Calculated properties

1. NbTiAgO₅ in Cm, no. 8: r²SCAN+rVV10 V/N 12.5 Å³/atom
2. GeV2O7 in R-3c: r²SCAN+rVV10 magnetic moment 0.00 Bohr magnetons per atom
3. FeWB in Pnma, no. 62: r2SCAN shear modulus G 177 GPa, Young's modulus of elasticity 441 GPa
4. Sc3S4 in C2/m: r2SCAN shear modulus G 50 GPa, Young's modulus of elasticity 122 GPa
5. Mn₂Cr₃ in P4̄2₁m, no. 113, (110) surface plane: r²SCAN+rVV10 surface energy per unit area 2.14 J/m^2
6. AgPN₂ in I4̄2d, no. 122: HSE06 calculated bandgap energy 3.38 eV
7. GeSi2O2 in P1: r2SCAN calculated bandgap energy 0.44 eV
8. Sc16IrGa6Al9 in Fm-3m: r2SCAN compression modulus 84 GPa
9. Ni₂FeGe₂ in Cm, no. 8, (201̄) surface plane: r2SCAN surface energy per unit area 1.45 J/m^2
10. SrMg2Sb2 in P-3m1: diffusion Monte Carlo on cohesion (with LDA's fixed nodes) diffusion Monte Carlo cohesive energy 2.89 eV atom⁻¹
11. VMg₅O₆ in P3̄m1, no. 164: r²SCAN+U magnetic moment 0.00 Bohr magnetons per atom
12. Ca₂As₂O₇ in Imma, no. 74: r2SCAN V/N 10.9 Å³/atom
13. Be₄ZnMgN₄ in P2/m, no. 10: r²SCANh calculated lowest direct bandgap 5.18 eV, volumetric mass density 3.99 g/cm3, energy above the convex hull of competing phases 39 meV/atom
14. MnTeO4 in I41md: r²SCAN+U V/N 11.7 Å³/atom
15. Co₂KTe₂ in Cmmm, no. 65, double counting: fixed, kelvin: 600: PBEsol+DMFT at 600 K with a fixed double counting DMFT average long-lived local moment per Co atom 1.30 μB
16. VSiO3 in C2/c, (22-1) surface: r²SCAN+U surface energy per unit area 1.26 J/m^2